- Ru growth on Ru(10-11) by thermal ALD with EBBDRu followed by O2, doses: 10 Pa for 2 s then 100 Pa for 10 s, with 5 s purges, PhEt: ethylbenzene: a mean-field microkinetic model on RPBE//rev-vdW-DF2 (worse than guessing on published processes) (remark: this model missed its lab check; the precursor already loosens a ligand as it lands; the model has no sink for the precursor's carbon, so any that stays limits growth; saturation is unsure, as dense layers rebuild the surface; self-limited growth) net Ru growth per cycle (200 °C) 1.3 atoms/nm², net Ru growth per cycle (300 °C) 6.0 atoms/nm², net Ru growth per cycle (400 °C) 5.1 atoms/nm²